First-principles data

When interstitial H in amorphous Ga-Zn oxide (Ga:Zn = 1:1) (162-atom sample no. 6) is calculated with DD-PBE0 (remark: a learned potential made the glass; the activation energy is too high, to judge by measurements), the macroscopic migration barrier, highest saddle on the easiest long-range path minus deepest-site energy, q = +1 is 1.39 eV.
When Si substituting for Ni at the (101) twin boundary in MnP-type NiSi (one antisite atom per 1.01 nm²) is calculated with PBEsol (remark: not checked against measurements; the fracture surfaces are metastable), the segregation energy at the free surface minus that at the interface per antisite atom (both negative if bound), for the most stable site on either fracture surface is -0.80 eV.
We ran r2SCAN on interstitial N in InGaZnO4 (P2/m) (with its cations ordered, net spin 0 μB at charge +3 and 1 μB at charge +2) (remark: a lower electronic state was found; an unsure charge correction; such values missed their lab check) and found that its Franck–Condon energy E_FC in final charge state +3, from the ground-state geometry of initial charge state +2 is 0.96 eV, its Huang–Rhys factor S for relaxation in charge state +3 from the geometry of charge state +2 is 29, its accepting-mode phonon energy ħΩ for charge state +3, along the +3/+2 configuration coordinate is 28 meV, its Franck–Condon energy E_FC in final charge state +2, from the ground-state geometry of initial charge state +3 is 1.28 eV, its Huang–Rhys factor S for relaxation in charge state +2 from the geometry of charge state +3 is 38 and its accepting-mode phonon energy ħΩ for charge state +2, along the +3/+2 configuration coordinate is 29 meV.
When Au5 cluster adsorbed on clean ZrN(100) (lowest-energy isomer identified, without surface reaction) is calculated with RPBE (remark: the same calculation in r2SCAN+rVV10 missed its lab check; a larger cell may hold a lower, longer shape; the program warned about an electronic state), the single-atom removal energy, referenced to an isolated adatom on the surface is -0.02 eV.
We ran r²SCAN on r²SCAN+rVV10 geometries on a surface Zr atom (bonded to 6 O; 1.3 Å below the adsorbate-free surface's top heavy atom) beside reacted Cl2 (split into Cl (on Zr) and ClHO (with OH from the slab, on Zr)) on hydroxylated monoclinic ZrO2(-111) surface (4.5 bridging OH/nm²) (coverage = 0.75/nm2) (remark: other products may be lower) and found that its ground-state QTAIM charge of Zr is 2.66 e and its Bader charge on Zr in the core-hole state, including the charge of the hole is 2.69 e.
When S on N's site in β-Si3N4 (P63/m) (on the N site with 3 Si neighbours at a mean 1.74 Å, net spin 1 μB at charge -2 and 0 μB at charge -3, in a metastable form at charge -2) is calculated with DD-r²SCAN (remark: it has rearranged away from the named sites; one charge is never the lowest (negative U); a lower electronic state was found; such values missed their lab check), the vertical emission energy for recombination of a conduction band electron with the defect in charge state -2 is 0.66 eV, the vertical optical ionization energy, electron to the conduction band, initial charge state -3 is 3.39 eV, the E_em for hole capture at q = -3 (vertical, if radiative) is 3.56 eV and the E_opt (vertical), hole photoionization to the valence band from charge -2 is 6.29 eV.
When a Si atom (in H7NSi3; bonded to 2 H and N, and to 2 Ni and Al of the surface) of reacted trisilylamine (split into H7NSi3 (on Al and Ni) and 2 × H (on Ni)) on clean (110) surface of NiAl (coverage = 1.08/nm2) is calculated with PBEsol ΔSCF on r²SCAN+rVV10 geometries (remark: its lab check passed, but had no case like this; other products may be lower), the Si 2p3/2 XPS peak position on a Fermi-referenced binding-energy scale calibrated with one measured line is 100.34 eV.
When the etch step (*O)SiF3 + CH2F2(g) → *OCH2F + SiF4(g) (CH2F2 breaking the last Si-O back bond; once the site has reacted with 2 HF) on amorphous SiO2 with a surface OH density of 4.1 nm⁻² (scission of the 1.60 Å bond at the Si with starting bonds Si-F 1.56, 1.57, 1.57 Å and Si-O 1.60 Å, in-plane cell area 1.45 nm²) is calculated with HSE06-D3(BJ)//r²SCAN+rVV10 (remark: not checked against measurements; a better way to the gas may need less; one patch of a glass that a learned potential made; one site of one small amorphous model; the surface is metastable, as it has a lower form), the energy required to desorb the volatile reaction product is 0.31 eV.
We ran transition-state theory on rev-vdW-DF2//r²SCAN+rVV10 on the reaction Ru(PhEt)(Et-chd) → Ru(PhEt)* + Et-chd* (Ru(PhEt)(Et-chd) = (1-ethyl-1,4-cyclohexadiene)(ethylbenzene)ruthenium) at a full inhibitor layer of 3-hexyne (bound by hexyne → C6H9* + ½ H2; 2.8 per nm²), less one molecule per cell, on bare TiN(100) slab (lateral cell area 1.78 nm², under 10 Pa of gas) (remark: not checked against measurements; a by-product's leaving isn't counted; a spectator ligand has slipped on or left its metal; from a constrained structure, not a true saddle; with estimated vibrations) and found that its common logarithm of the net per-site reaction rate in s⁻¹ at 150 °C, competition from other reactions ignored is -19.6, its common logarithm of the net per-site reaction rate in s⁻¹ at 250 °C, competition from other reactions ignored is -16.1 and its common logarithm of the net per-site reaction rate in s⁻¹ at 350 °C, competition from other reactions ignored is -13.7.
We ran r²SCAN+rVV10 on an isolated TiO2(100) slab of 5 cation planes built from the α-PbO2-like Pbcn phase (Miller indices referred to a 4.5 × 5.5 × 4.9 Å cell, clean surface) (remark: not checked against measurements) and found that its ECoN in cation layer 1 from the surface (mean of both sides) is 4.5, its ECoN in cation layer 2 from the surface (mean of both sides) is 5.8 and its ECoN in cation layer 3 from the surface (mean of both sides) is 5.7.
We ran r²SCAN+rVV10 on tetragonal (P42/nmc) ZrO2 with Mo on 12.5% of the cation sites and compensating vacancies on 6.25% of the cation sites (stress-free, one quasi-random Zr26Mo4O64 cell) (remark: not checked against measurements; the tetragonal cell is distorted, and is tetragonal only on average) and found that its bulk modulus (Voigt–Reuss–Hill average) is 168 GPa and its VRH shear modulus is 52 GPa.
When Cu(acac)2 adsorbed on Al-terminated θ-CuAl2(001) precovered with 5.5 C2H5 per nm² (1.83 nm² cell, acac: acetylacetonate) is calculated with rev-vdW-DF2 (remark: the surface itself rearranges; it may split as it lands), the longest C-C bond length in the adsorbate is 1.51 Å, the r_max(Cu–O), adsorbate-internal bonds is 1.93 Å and the C-O bond length of the adsorbed species is 1.28 Å.
When the gas-phase reaction Ni(allyl)2 → Ni(allyl) + allyl is calculated with ωB97M(2)//PBE0-D3(BJ) (remark: not checked against measurements; far from the other functionals), the BDE at 298 K is 418.1 kJ/mol.
We ran scalar-relativistic CCSD(T) on an isolated Fe⁰–Tl⁰ atom pair (most stable electronic state found, E = 0 for the dissociated atoms) (remark: not checked against measurements; lacks spin-orbit coupling, which matters here) and found that its V(r = 2.4 Å) is -0.442 eV.
When pseudomorphic Au/Os(0001) is calculated with r²SCAN+rVV10 (remark: this method missed its lab check on wetting), the layer 1 addition energy per atom, relative to the equilibrium bulk metal (negative: wets) is -0.42 eV, the ΔE_f (ML 2) per atom vs. unstrained bulk metal is -0.02 eV, the ΔE_f (ML 3) per atom vs. unstrained bulk metal is 0.05 eV, the change in surface energy on adding the first monolayer, relative to the bulk metal is -1.04 J/m2, the E_b per atom at 1 ML vs. free atoms (positive = bound) is 4.24 eV and the energy per atom to bury the first monolayer beneath the top substrate layer is 1.84 eV.
When the reaction (Cp)* → cyclo[CCHCHCHCH]* + H* on Al-terminated γ-TiAl(110) is calculated with rev-vdW-DF2 (remark: not checked against measurements), the reaction energy with each species adsorbed separately is -0.07 eV.
We ran r²SCAN+rVV10 on the reaction Si-N + H2O → Si-OH + H-N of one molecule with one Si-N bond in amorphous Hf2Si2O5N2 (at one 1.69 Å bond picked for a low transition state, with the attacked Si bonded to 3 O and 1 N, and the leaving N to 1 Si and 3 Hf at angles of 95°, 97° and 138° to the bond) (remark: this method missed its lab check on reaction energies; a learned potential made the glass; other bonds change too; the search is unsure in glasses with a metal; the attacked bond doesn't fully break) and found that its overall reaction energy from the free gas molecule and guest-free glass to the product (negative if downhill) is -0.70 eV.
When a (110) superlattice of perovskite SrTiO3 and LaScO3 (1 and 1 cation planes in turn, stress-free, space group P21, pseudocubic axes a ≤ b) is calculated with PBEsol on r²SCAN+rVV10 geometries (remark: not checked against measurements), the ⟨Z*_aa⟩ of Sr is 2.77 e, the mean Sr BEC along b is 2.56 e, the ⟨Z*_cc⟩ of Sr is 2.42 e, the ⟨Z*_aa⟩ of La is 4.03 e, the mean La BEC along b is 4.31 e and the ⟨Z*_cc⟩ of La is 4.19 e.
We ran transition-state theory on r²SCAN-D4//PBE0-D3(BJ) on the gas-phase reaction Zr(NMe2)3(O2CH) → ZrH(NMe2)3 + CO2 (remark: not checked against measurements; the saddle lies below the separated products) and found that its log10 of the high-pressure-limit rate constant in s⁻¹ at 200 °C is -6.1, its log10 of the high-pressure-limit rate constant in s⁻¹ at 300 °C is -2.7 and its log10 of the high-pressure-limit rate constant in s⁻¹ at 400 °C is -0.3.
When an isolated Kr⁰–Tc⁰ atom pair (most stable electronic state found, E = 0 for the dissociated atoms) is calculated with scalar-relativistic ωB97M-V (remark: not checked against measurements), the V(r = 2.2 Å) is 1.838 eV, the V(r = 2.4 Å) is 0.945 eV, the V(r = 2.6 Å) is 0.515 eV, the V(r = 2.8 Å) is 0.317 eV and the V(r = 3 Å) is 0.217 eV.
We ran PBEsol on H at the (21-31) twin interface of hcp Ru (solute concentration at the boundary of 1 atom/0.93 nm²) (remark: only its sign in r2SCAN was checked against measurements) and found that its solute-induced change in the work of separation per solute atom in the Rice-Wang model, lowest-energy site on either fracture surface (negative = embrittling) is -0.52 eV.
When an isolated pair of neutral V and Ag atoms (lowest electronic state found, classical scattering by the repulsive part of the potential, V striking Ag at rest, by laboratory energy) is calculated with scalar-relativistic r²SCAN (remark: not checked against measurements), the S_n(E = 147 eV) is 258 eV Å², the S_n(E = 442 eV) is 480 eV Å², the S_n(E = 1472 eV) is 886 eV Å² and the S_n(E = 4417 eV) is 1390 eV Å².
When the gas-phase reaction Rh(CH2CHCH2)3 + CH3OH → Rh(CH2CHCH2)2(CH3O) + CH3CHCH2 is calculated with PBE0-D3(BJ)//ωB97X-D3(BJ) (remark: the same calculation in ωB97M-V missed its lab check on transition metals' reaction enthalpies), the H(products) − H(reactants) at 298 K is 66.6 kJ/mol.
We ran LAK on r²SCAN geometries on an H atom (neighbours Zn at 1.81 Å (which has 5 O), Zn at 1.83 Å (4 O); nearest O at 2.18 and 2.52 Å) with the most spin in its sphere at interstitial H (charge 0; as H on metal; nearest metals Zn at 1.8 Å, Zn at 1.8 Å, Ga at 2.9 Å, Ga at 2.9 Å and Zn at 3.2 Å) in a-InGaZnO (In:Ga:Zn = 1:3:6) (remark: a learned potential made the glass; the structure isn't a minimum in HSE06; this form is never the stable one in HSE06) and found that its integrated s spin density within the atom's PAW sphere is 0.210 electrons.
We ran LDA on monoclinic (P21/c) ZrO2 with La on 12.5% and Ge on 6.25% of cation sites and compensating vacancies on 3.12% of O sites (fully relaxed, single Zr26La4Ge2O62 SQS) (remark: not checked against measurements) and found that its ⟨ε_∞⟩ is 5.17.
When the etch step (*Si)SiH2Cl + HF(g) + H2O(g) → *SiH + H2O(g) + SiH2ClF(g) (HF breaking the last Si-Si back bond, with H2O as the proton's relay) on H-covered Si(111) with one adatom bound to each topmost Si (A_cell = 1.15 nm²) is calculated with transition-state theory on HSE06-D3(BJ)//r²SCAN+rVV10 (remark: r2SCAN+rVV10 missed its lab check on barriers), the decadic logarithm of the barrier-crossing rate constant in s⁻¹ from the adsorbed state at 25 °C is -9.8, the decadic logarithm of the barrier-crossing rate constant in s⁻¹ from the adsorbed state at 250 °C is -1.3 and the decadic logarithm of the barrier-crossing rate constant in s⁻¹ from the adsorbed state at 600 °C is 3.1.
When the gas-phase dissociative ionization e⁻ + GaH2(NMe2) → GaH2⁺ + NMe2 + 2 e⁻ is calculated with ωB97M-V//ωB97X-D3(BJ) (remark: not checked against measurements), the thermochemical threshold E_th(0 K) is 10.36 eV.
We ran HSE06 ΔSCF on r²SCAN+rVV10 geometries on a surface O atom (bonded to H and 3 La; 0.4 Å above the adsorbate-free surface's top heavy atom) beside reacted acetic acid (split into C2H3O2 (on La) and H (on O)) on pristine hexagonal La2O3(0001) (coverage = 0.83/nm2) (remark: its lab check passed, but had no case like this; other products may be lower; a little less sure, as it converged slowly) and found that its O 1s core ionization energy (relative to the vacuum level of the surface with no adsorbate, calibrated using one experimental peak) is 535.99 eV.
When one Ar atom in hydrogenated amorphous silicon nitride (a-SiN:H, 20 at.% H, Si44N62H26 supercell) (bottleneck site of one supercell, within a ring formed by 7 Si and 7 N atoms, centred 1.72 Å from the closest atom of the undistorted network, shortest contact Ar···H = 2.33 Å) is calculated with r²SCAN+rVV10 (remark: not checked against measurements; the glass is a bond-switching model; bonds of the glass change), the energy barrier for permeation from the gas phase to the highest saddle point on the most favourable path through the glass is 3.18 eV, the diffusion energy barrier ΔE_diff (top of the easiest pathway through the glass, with the lowest-energy site as zero) is 2.76 eV and the zero-point energy (ZPE) correction to the energy barrier for permeation is 0.03 eV.
We ran r²SCAN+rVV10 with PBEsol's Born charges and ε∞ on silicon-alloyed rutile TiO2 containing 1 Si in place of Ti per 8 formula units (coherent (101) epilayer on MoO2 substrate, SG P1, ideal rutile crystal axes, single domain, 0 K, const. strain) (remark: this method missed its lab check; the cell is polar, so this may be a frozen ferroelectric's response; undoped rutile TiO2 comes out much too soft) and found that its lowest principal static k-value is 54.6, its intermediate principal static dielectric constant is 89.7 and its maximum static dielectric eigenvalue ε_max is 115.
We ran scalar-relativistic Hartree-Fock on an isolated pair of neutral Mn and Xe atoms (lowest electronic state found, relative to the separate atoms) (remark: not checked against measurements) and found that its V(r = 0.7 Å) is 669.4 eV, its V(r = 0.8 Å) is 423.5 eV, its V(r = 0.9 Å) is 277.5 eV, its V(r = 1 Å) is 182.2 eV, its V(r = 1.1 Å) is 121.5 eV and its V(r = 1.2 Å) is 83.25 eV.
We ran r²SCAN on r²SCAN+rVV10 geometries on an unsupported 6-cation-layer (001) slab cleaved from ferroelectric o-HfO2 (Pca21) (P ∥ c, 1×2 supercell of area 52 Å², 2 OH⁻/H⁺ adsorbate pairs on the +/− polar faces, 2 La on Hf sites plus 1 V_O, dopants in the first cation layer at the − face) (remark: not checked against measurements; includes a lasting rearrangement of the host) and found that its La doping energy ΔE with uptake of La2O3 (hexagonal) and release of HfO2 (monoclinic) is -0.871 eV per La.